Calculations on tetragonal calcium aluminum telluride (CaAl₂Te₄) in I422 with PBEsol+D3(BJ) yield a formation energy per atom of -0.7 eV per atom. With rVV10, we obtain for trigonal Ti₃Te₅Se in P31m a formation energy per atom of -0.7 eV per atom. With GGA-PBEsol, we obtain for tetragonal yttrium scandium aluminum nitride (YScAl₂N₄) in P4/mmm a formation energy per atom of -1.3 eV per atom. Calculations on Rb2CdBr4 in I4/mmm with MACE-MPA-0 (machine-learned potential) yield a formation energy per atom of -1.5 eV per atom. Calculations on triclinic OsSi₄As₄ in P1 with vdW-DF2 yield a formation energy per atom of 0.0 eV per atom. Calculations on Ca2Bi3 in Immm with PET-OMat-S (machine-learned potential) yield a formation energy per atom of -0.6 eV per atom. Calculations on tetragonal Cs₂TeCl₄Br₂ in I4/mmm with GGA-PBEsol yield a formation energy per atom of -1.4 eV per atom. With SevenNet-l3i5 (machine-learned potential), we obtain for tetragonal strontium hafnium selenide (Sr₂HfSe₄) in I4/mmm a formation energy per atom of -1.6 eV per atom. Calculations on orthorhombic Ca₂Pt₂CoNiP₄ in C222 with r2SCAN+rVV10 (remark: doubtful: it includes the strain energy of another functional's geometry) yield a formation energy per atom of -0.9 eV per atom. With LDA, we obtain for cubic Ca₄Fe intermetallic in Pm-3m (remark: doubtful: it includes the strain energy of another functional's geometry) a formation energy per atom of 0.4 eV per atom. With r²SCAN, we obtain for monoclinic Ba₂O₂Te in C2/m a formation energy per atom of -2.0 eV per atom. Calculations on rhombohedral Zr₂Mo₃Al intermetallic in R-3m with r2SCAN+SOC yield a formation energy per atom of -0.3 eV per atom. Calculations on Ba2ZrGeO6 in Fm-3m with LDA (remark: doubtful: it includes the strain energy of another functional's geometry) yield a formation energy per atom of -3.2 eV per atom. Calculations on BaPtZnAl2 in I4mm with r2SCAN-L yield a formation energy per atom of -0.6 eV per atom. With PET-OMat-S (machine-learned potential), we obtain for TiIrCu2 in P4/mmm a formation energy per atom of -0.3 eV per atom. Calculations on cubic CaAlNi₄ intermetallic in F-43m with PET-OMat-S (machine-learned potential) yield a formation energy per atom of -0.2 eV per atom. Calculations on trigonal ordered W₀.₇₅Mo₀.₂₅S₁.₂₅Se₀.₇₅ in P3m1 with MS-PBEl (remark: doubtful: it includes the strain energy of another functional's geometry) yield a formation energy per atom of -0.6 eV per atom. When Li2HfO3 (monoclinic, C2/c) is measured, the formation enthalpy is -1774 kJ/mol (298 K). Calculations on Li2HfO3 in C2/m with r²SCAN yield a formation energy per atom of -3.0 eV per atom. With HSE, we obtain for Pt6CdAg3 in Pm a formation energy per atom of -0.1 eV per atom. Calculations on rhombohedral rubidium potassium gold phosphide (RbK₄AuP₂) in R-3m with PET-MAD-S 1.6+D3(BJ) (machine-learned potential) yield a formation energy per atom of -0.5 eV per atom. With r2SCAN+D3(BJ), we obtain for rhombohedral cobalt rhodium oxide (Co₃RhO₈) in R-3m (remark: doubtful) a formation energy per atom of -0.9 eV per atom. Calculations on trigonal Ga₄Al₂PSb₅ in P3m1 with r2SCAN+rVV10+SOC yield a formation energy per atom of -0.2 eV per atom. With GGA-PBEsol, we obtain for tetragonal Gd₅In intermetallic in P4/mmm a formation energy per atom of -0.2 eV per atom. With OFR2, we obtain for cubic tungsten germanide (W₇Ge) in Pm-3 a formation energy per atom of 0.2 eV per atom.